First-principles data

formula, space group, system, theory, result
SrCaHf2O6, I-42m, -, MACE-MPA-0 (machine-learned potential), ΔH_f -3.53 eV per atom
Zn2CdMgS4, I-4m2, -, DFT-PBEsol, volume 17.3 Å³ per atom
Cr2Ti2C3, R3m, -, MACE-MPA-0 (machine-learned potential), volume 10.0 Å³ per atom
MoHf4, R-3m, -, DFT-r2SCAN, volumetric mass density 13.07 g/cm^3; mean NN distance 2.764 angstrom; cell parameter a 4.906 angstrom; lattice parameter c 14.81 angstrom; average distance from the Hf site to the atoms in its nearest-neighbour shell 3.121 angstrom
RuO4, C2/c, at 3 GPa, r2SCAN+D3(BJ), maximum distance from O to its first-shell neighbors 1.687 angstrom; volume change -11.25 %
PbP, P-3m1, -, vdW-DF-cx, volume 24.1 Å³ per atom
Zn2HgBa, R3m, -, DFT-HSE06, volume 27.5 Å³ per atom
wurtzite beryllium telluride, -, -, DFT-PBEsol, elastic stiffness constant C13 23.37 GPa; elastic stiffness constant C33 138.4 GPa; elastic stiffness constant C44 33.30 GPa; Poisson's ratio ν_H in the Hill approximation 0.225; longitudinal sound velocity v_l (polycrystalline) 4.713 km s⁻¹; transverse wave speed c_T in a polycrystalline solid 2.808 km s⁻¹
Ti3GaVSe8, R3m, -, rMS-RPBEl, net magnetization 0.15 μB per atom
titanium digermanide, I4/mmm, -, DFT-PBEsol, ΔH_f -0.35 eV per atom
Cu2Co, P-3m1, "+3% biaxial strain in the (0001) plane, other dimensions held", DFT (LDA), M_orb for the most magnetic atomic species 0.092 μ_B
RuW3Ta4, C2/m, -, DFT-PBEsol, volume 16.3 Å³ per atom
PdCo2SiO4, Fmm2, -3% biaxial strain in the (001) plane, DFT-r2SCAN, maximum distance from O to its first-shell neighbors 1.634 angstrom; strain along the (001) plane normal 4.441 %
RbKLiP, P21/m, -, SevenNet-l3i5 (machine-learned potential), volume 31.2 Å³ per atom
Al5NiNbTa, Pmm2, -, MACE-MPA-0 (machine-learned potential), wavenumber of the lowest-lying optical phonon at the Brillouin zone centre (negative if imaginary) 109.2 1/cm
Cu2Ag2Co, I4/mmm, +2% biaxial strain in the (001) plane, PET-OMat-S (machine-learned potential), strain-induced change in total energy 2.176 meV/atom; mean in-plane stress (negative in compression) 1.170 GPa
Pb3MoO6, C2/m, -, DFT-PBEsol, harmonic mean of the directional hole effective masses 0.546 m_0; median energy of optical transitions 3.913 eV
Rh2SrS6, P-31m, -, DFT-r2SCAN, density of states within about 0.2 eV of the Fermi energy 0.423 states/eV per atom
SrB2PtO6, R-3, -, DFT-PBEsol, B_0 126 GPa
fluorite-type platinum dialuminide, -, "+2% uniaxial strain along [111], other dimensions held", DFT-PBEsol, density of states within about 0.2 eV of the Fermi energy 0.398 states/eV per atom; Fermi velocity averaged over the Fermi surface 9.854 10⁵ m/s; strain-induced change in total energy 4.516 meV/atom; uniaxial stress (tension positive) 4.070 GPa
LaAlTeSe, Pm, -0.75% uniaxial strain along [010], DFT-r2SCAN, strain-induced change in total energy 0.355 meV/atom; uniaxial stress (tension positive) -0.534 GPa
AlZnCo2Rh2Ti2, P-4m2, -, PBEsol+DMFT, long-time d-shell moment in the paramagnet (maximum over sites) 0.287 μ_B; maximum instantaneous local moment of a d shell 1.577 μ_B; m*/m_band 1.385
TiCoB2, P21/c, -, PET-OMat-S (machine-learned potential), volume 9.2 Å³ per atom
Zr6CSn, R-3, -, MS-B86bl, ΔH_f -0.42 eV per atom